Computed values

LiScO2 (lithium scandate) (space group I41/amd) | DFT (r2SCAN) | energy separation ΔE to the next valence band: 0.00 eV
sodium strontium mercury antimonide Na2SrHgSb2 (space group Pmc21) | r²SCAN+rVV10 | energy separation ΔE to the next valence band: 0.10 eV
Cs3Au3Bi2 intermetallic (space group R-3m) | r²SCAN+rVV10 | energy separation ΔE to the next valence band: 0.13 eV
C2H6N4S (space group C2/c) | r²SCAN+rVV10 | energy separation ΔE to the next valence band: 0.00 eV
LaCuOSe (lanthanum copper oxyselenide) (space group P4/nmm) | DFT (r2SCAN) | energy separation ΔE to the next valence band: 0.00 eV
PmGaTeO6 (space group P-31c) | DFT (r2SCAN) | energy separation ΔE to the next valence band: 0.00 eV
LaSeO3F (space group P-1) | DFT (r2SCAN) | energy separation ΔE to the next valence band: 0.04 eV
Rb2ThI4Cl2 (space group C2/m) | r²SCAN+rVV10 | energy separation ΔE to the next valence band: 0.01 eV